Simulation summary

formula	symmetry	method	result
trigonal AlCrF6	P-31c	r²SCAN+U	Al 3p electron count per atom (filled states) 0.5; normalized first moment of the occupied Al 3p projected density of states about the VBM -5.03 eV; Cr 3d electron count per atom (filled states) 3.8; normalized first moment of the occupied Cr 3d projected density of states about the VBM -1.91 eV; F 2p electron count per atom (filled states) 5.6; normalized first moment of the occupied F 2p projected density of states about the VBM -3.55 eV
La2SeS2	Cmc21	r²SCAN+SOC	magnitude of the valence-band spin splitting 0.00 meV; VB spin-splitting coefficient α 0.09 eV Å; spin splitting Δ_CB 0.00 meV